Bi2SnPd2 (Cmc21) by r²SCAN+rVV10 → density 11.00 g/cm³, energy above competing phases 22 meV/atom, cohesive energy 3.81 eV/atom, states at Fermi level 0.49 per eV per atom